{"compound": "Ga2CuBa(110)", "space_group": "Cmcm", "system": "7.8 Å thick layer", "method": "SOGGA", "work function [eV]": 3.8}